Crystal	Case	Method	Remark	ε(+2/0) − E_VBM, 4H-SiC [eV]	+2/0 transition level below the CBM of 4H-SiC [eV]	(+2/0) charge transition level above the VBM of amorphous SiO2 [eV]	(+2/0) charge transition level below the CBM of amorphous SiO2 [eV]
O vacancy near the SiO2/4H-SiC(1-100) interface	interface 2, depth 2.6 Å into a-SiO2, 2 silicon neighbors	HSE06 hybrid DFT	one site in one model; this method missed its lab check	0.15	2.98	2.58	4.89